{"compound": "an O vacancy with added 2 F near the interface of amorphous Al2O3 on β-Ga2O3(-201)", "system": "0.7 Å into the amorphous Al2O3 from interface 2", "method": "r²SCAN", "remark": "one site in one model; a lower structure may be missing; includes a wider rearrangement of the stack; not checked against measurements", "passivation reaction energy (negative if exothermic) exchanging atoms with F2 molecules (Fermi level at mid-gap of β-Ga2O3) [eV]": -7.32, "passivation reaction energy (negative if exothermic) from 2 HF, releasing H2 (Fermi level at mid-gap of β-Ga2O3) [eV]": -1.69}
{"compound": "a Ga dangling bond (backed by three N) with added F near the interface of Si3N4 on the polar faces of GaN", "system": "0.6 Å into the GaN from interface 1, the Ga face, (0001), of GaN against Si3N4", "method": "HSE", "remark": "one site in one model; the site was built around H, so may be tight; a lower structure may be missing; not checked against measurements", "passivation energy ΔE_pass w.r.t. molecular F2 at E_F − E_VBM = E_g/2 in GaN (< 0 if exothermic) [eV]": -3.87, "passivation reaction energy (negative if exothermic) from HF, releasing 1/2 H2, Fermi level at mid-gap of GaN [eV]": -0.97}
{"compound": "Si dangling bond with C, C, N back bonds plus an extra F, near the interface of nitrided SiO2 and 4H-SiC(11-20)", "system": "0.7 Å into the 4H-SiC from interface 1", "method": "HISS", "remark": "one site in one model; the site was built around H, so may be tight; a lower structure may be missing; not checked against measurements", "ΔE_pass (molecular F2 reference, E_F at 4H-SiC midgap, negative if exothermic) [eV]": -6.07, "ΔE_pass for HF → 1/2 H2 passivation (exothermic < 0), E_F at midgap of 4H-SiC [eV]": -3.03}
{"compound": "near-interfacial V_O (F added) in HfSiO4/Si(001)", "system": "0.4 Å into the amorphous HfSiO4 from interface 1, the upper (001) face of Si against HfSiO4", "method": "HSE", "remark": "one site in one model; not checked against measurements", "reaction energy ΔE for passivation with a reservoir of F2 molecules (Fermi level in the middle of the silicon band gap, negative when exothermic) [eV]": -4.52, "passivation energy with HF, releasing 1/2 H2 (negative if exothermic, Fermi level at Si midgap) [eV]": -1.62}
{"compound": "two-Si-coordinated N dangling bond with extra F near the interface of Si3N4 and the polar faces of Al0.25Ga0.75N", "system": "1.8 Å into the amorphous Si3N4 from interface 2, the N face, (000-1), of Al0.25Ga0.75N against Si3N4", "method": "r²SCAN", "remark": "one site in one model; the site was built around H, so may be tight; a lower structure may be missing; the passivant doesn't stay bonded at the defect; the defect moves or rebonds away from this site; not checked against measurements", "passivation energy ΔE_pass w.r.t. molecular F2 at E_F − E_VBM = E_g/2 in Al0.25Ga0.75N (< 0 if exothermic) [eV]": -1.87, "passivation reaction energy (negative if exothermic) from HF, releasing 1/2 H2, Fermi level at mid-gap of Al0.25Ga0.75N [eV]": 0.95}